Computed values

Zn3WN4 [Pmn21], neutral N vacancy; r²SCANh; change in total cell magnetization due to one vacancy: 1 μB
Ca2RuGe2 [C2/m], point defect V_{Ru}⁰; r2SCAN; change in total cell magnetization due to one vacancy: 0.00 μB
Rb2SbBr5 [Pnma], point defect V_{Br}⁰; r²SCAN+rVV10; change in total cell magnetization due to one vacancy: 1 μB
ZnMnSi2O6 [C2/c], neutral O vacancy; r²SCAN+U; change in total cell magnetization due to one vacancy: 0.00 μB
K2Sn2Se5 [C2/c], point defect V_{Se}⁰; r2SCAN; change in total cell magnetization due to one vacancy: 0.00 μB
RbAgBi2O4 [C2/m], point defect V_{Bi}⁰; r2SCAN; change in total cell magnetization due to one vacancy: 1 μB
CsRe(PO4)2 [P-3], point defect V_{O}⁰; r2SCAN; change in total cell magnetization due to one vacancy: 0.00 μB
AgCdInS3 [Cm], point defect V_{In}⁰; r2SCAN (remark: unsure); change in total cell magnetization due to one vacancy: 0.00 μB
ZnAl2S4 [Fd-3m], point defect V_{S}⁰; r2SCAN; change in total cell magnetization due to one vacancy: 0.00 μB
YPt2Al [P6_3/mmc], point defect V_{Y}⁰; r2SCAN; change in total cell magnetization due to one vacancy: 0.00 μB
MgZnS2 [P-4m2], point defect V_{Mg}⁰; r²SCAN+rVV10; change in total cell magnetization due to one vacancy: 0.00 μB
GeSi2O6 [C2], point defect V_{Ge}⁰; r2SCAN; change in total cell magnetization due to one vacancy: 0.00 μB